First-principles data

V<sub>2</sub>WO<sub>8</sub> in P1, #1, P1 ordered phase, 30% dissimilar pairs
functional: PBEsol+U
remark: doubtful: it includes the strain energy of another functional's geometry
energy measured from that of the Cm ordering with an unlike-pair fraction of 20%: 26.96 meV atom⁻¹

AuIn<sub>3</sub>P<sub>2</sub>Te<sub>2</sub> in P-4m2, #115
functional: GGA-PBEsol
mean atomic volume: 28.8 A^3/atom

Y<sub>3</sub>Fe<sub>3</sub>Sn in Cmcm, #63
functional: MACE-MPA-0 (machine-learned potential)
heat of formation: -0.20 eV atom⁻¹

ScBiS<sub>3</sub> in R3c, #161
functional: PET-OMAD-S (machine-learned potential)
arithmetic mean of the Voigt and Reuss shear moduli: 24.96 GPa
Young's modulus E in the Hill approximation: 66.30 GPa
second-order elastic constant C<sub>11</sub>: 98.11 GPa
second-order elastic constant C<sub>12</sub>: 54.08 GPa
second-order elastic constant C<sub>13</sub>: 48.68 GPa
second-order elastic constant C<sub>33</sub>: 82.70 GPa

antiperovskite Ba3SnO in Pm-3m, +3% uniaxial strain along [001]
functional: MACE-MPA-0 (machine-learned potential)
frequency of the lowest Γ-point optical mode (negative values denote imaginary frequencies): 39.01 1/cm

Nb<sub>6</sub>GaPt in Pm-3, #200
functional: SevenNet-0 (machine-learned potential)
arithmetic mean of the Voigt and Reuss shear moduli: 47.12 GPa
Young's modulus E in the Hill approximation: 129.8 GPa
second-order elastic constant C<sub>11</sub>: 262.9 GPa
second-order elastic constant C<sub>12</sub>: 133.7 GPa
second-order elastic constant C<sub>44</sub>: 38.06 GPa
Hill-averaged Poisson ratio: 0.378

ordered Ba<sub>0.5</sub>Sr<sub>0.5</sub>HfO<sub>3</sub> in R3m, #160
functional: DFT-LDA
remark: doubtful
directionally averaged hole effective mass (harmonic mean): 1.213 m_0

ordered MgCu<sub>2</sub>Si<sub>0.5</sub>Ge<sub>0.5</sub>S<sub>3</sub>Se in Cm, #8, at p = 5 GPa
functional: OFR2
computed energy band gap: 1.18 eV